Simulation summary

Within LDA, ordered Cs0.25Na0.25K0.5I in P2/m is found to have a direction-averaged hole mass mh (harmonic mean) of 0.849 m0.
Within r²SCAN+D3(BJ), CdK2FCl3 in Immm is found to have a direction-averaged hole mass mh (harmonic mean) of 0.939 m0 and a maximum phonon frequency at Γ (simulation cell) of 438.0 1/cm.
Within rev-vdW-DF2, PtTeF2 in P21/m is found to have a direction-averaged hole mass mh (harmonic mean) of 0.734 m0.
Within GGA-PBEsol, MgSc2O4 in R3m is found to have a direction-averaged hole mass mh (harmonic mean) of 3.435 m0, a G_Hill of 67.98 GPa, a Hill-averaged Young's modulus of 178.1 GPa, a C11 of 273.6 GPa and a C12 of 113.7 GPa.
Within GGA-PBEsol, La2MgSiO6 in R-3 is found to have a direction-averaged hole mass mh (harmonic mean) of 1.758 m0, a C11 of 262.2 GPa, a C13 of 100.4 GPa, a C33 of 351.4 GPa and a C44 of 88.32 GPa.
Within r²SCAN, Ba2LaBiO6 in R-3 (remark: doubtful) is found to have a direction-averaged hole mass mh (harmonic mean) of 1.407 m0.
GaMg2CuS4 in I-4 was studied in MVS (remark: doubtful), where its direction-averaged hole mass mh (harmonic mean) equals 1.190 m0.
Cs2Ca2SbBi in P4mm was studied in PBEsol+D3(BJ) (remark: doubtful), where its direction-averaged hole mass mh (harmonic mean) equals 2.768 m0.
Cs2ThI2Br4 in C2/m was studied in MGGAC (remark: doubtful), where its direction-averaged hole mass mh (harmonic mean) equals 2.333 m0.
Within GGA-PBEsol, Be5CdTe6 in P31m is found to have a direction-averaged hole mass mh (harmonic mean) of 0.332 m0, a G_Hill of 33.17 GPa, a Hill-averaged Young's modulus of 83.16 GPa, a C11 of 103.8 GPa and a C12 of 36.84 GPa.
Within HSE, Na2LiTl2Br5 in C2/m is found to have a direction-averaged hole mass mh (harmonic mean) of 0.842 m0.
Within MGGAC, pseudocubic Si3P4 in P-43m is found to have a direction-averaged hole mass mh (harmonic mean) of 0.350 m0.
Within r²SCAN+D3(BJ)-ATM, BeMg2Te3 in Cc is found to have a direction-averaged hole mass mh (harmonic mean) of 0.445 m0.
Hg3GeSe4 in C2 was studied in rVV10, where its direction-averaged hole mass mh (harmonic mean) equals 0.875 m0, its G_Hill equals 8.18 GPa, its Hill-averaged Young's modulus equals 21.99 GPa and its Poisson's ratio (Voigt–Reuss–Hill average) equals 0.344.
NbOBr2I in C2/m was studied in HSE06+D3(BJ), where its direction-averaged hole mass mh (harmonic mean) equals 1.263 m0.
Cs2AsBr5 in I4mm was studied in GGA-PBEsol, where its direction-averaged hole mass mh (harmonic mean) equals 1.917 m0, its G_Hill equals 5.65 GPa, its Hill-averaged Young's modulus equals 14.26 GPa, its C11 equals 15.38 GPa, its C12 equals 5.52 GPa and its C13 equals 8.12 GPa.
Within rVV10, Pt2HfS3Se3 in Cm (remark: doubtful) is found to have a direction-averaged hole mass mh (harmonic mean) of 0.422 m0.
Within GGA-PBEsol, CuMgP in F-43m is found to have a direction-averaged hole mass mh (harmonic mean) of 0.219 m0, a G_Hill of 41.01 GPa, a Hill-averaged Young's modulus of 106.4 GPa, a C11 of 142.0 GPa and a C12 of 60.27 GPa.
Cs2Mg2SnTe4 in C2/m was studied in r²SCAN+SOC, where its direction-averaged hole mass mh (harmonic mean) equals 0.848 m0.
ordered ZnGe0.5Si0.5P2 in I-42m was studied in r²SCAN, where its direction-averaged hole mass mh (harmonic mean) equals 0.251 m0.
Zn2CdBeTe4 in P-4m2 was studied in mBJ, where its direction-averaged hole mass mh (harmonic mean) equals 0.349 m0.
SrHfF6 in Fm-3m was studied in r²SCAN (remark: doubtful), where its direction-averaged hole mass mh (harmonic mean) equals 6.218 m0.
W3Ge2Si4 in C222 was studied in HSE (remark: doubtful: the gap is so narrow that the bands may be inverted), where its direction-averaged hole mass mh (harmonic mean) equals 0.448 m0.
LuSr2AsO6 in C2/m was studied in MS0 (remark: doubtful), where its direction-averaged hole mass mh (harmonic mean) equals 2.239 m0.